Task: estimate the HSE result for Be replacing Mg in rutile magnesium fluoride.
Answer: most positive stable charge 1 e and lower end of the stable charge-state range 0.00 e

Task: estimate the HSE result for Si replacing As in Al2SbAs in P-4m2, tetragonal (chemically ordered alloy) (remark: not checked against measurements).
Answer: most positive stable charge 0.00 e and lower end of the stable charge-state range -1 e

Task: estimate the r2SCAN with HSE06 band edges result for Cl in an interstitial position in Al3InP4 in P-43m, cubic (chemically ordered alloy) (remark: a lower state may be missing; the guest may have taken a host atom's site; a charge may not be stable; a further charge may be stable).
Answer: most positive stable charge 3 e

Q: What does HSE give for Se replacing O in ceria (cerium dioxide) in Fm-3m, cubic (remark: a further charge may be stable)?
A: The most positive stable charge is 6 e and the lower end of the stable charge-state range is 0.00 e.